We ran MS-PBEl on MoTiCN (R3m) and found that its enthalpy of formation is -0.67 eV/atom. When HgPbSe₂ (P4/mmm) is calculated with PET-OMat-S (machine-learned potential), the enthalpy of formation is -0.27 eV/atom. We ran MACE-MPA-0 (machine-learned potential) on spinel cadmium chromium sulfide and found that its enthalpy of formation is -0.69 eV/atom. When ordered Cd₀.₆Hg₀.₄Se₀.₆Te₀.₂S₀.₂ (Cm) is calculated with HSE06, the enthalpy of formation is -0.52 eV/atom.